Simulation summary

MoS2/MoTe2 vdW heterojunction by HSE06 with r²SCAN's spin-orbit shift -> calculated lower sheet's gap 1.367 eV, calculated upper sheet's gap 2.074 eV
FeRh(100) (Pm-3m)/MoSi2(001) (I4/mmm) by r²SCAN+rVV10 -> work of separation 4.90 J/m², shortest distance across 2.22 Å, contact potential -0.26 eV
β-Al1.25In0.5Ga0.25O3/β-Al0.25In0.25Ga1.5O3 heterojunction, (010) orientation, at the in-plane lattice constant of β-Al1.25In0.5Ga0.25O3 by a dielectric-dependent hybrid + spin-orbit coupling (remark: this method failed a lab check: barrier for holes) -> hole barrier from the first layer into the second -0.199 eV
PdGa(110) (P213)/CuInTe2(110) (I-42d) interface by r²SCAN+rVV10 with HSE06 band edges (remark: this method failed a lab check: a barrier's change between two metals on one substrate) -> electron barrier 0.37 eV, hole barrier 0.46 eV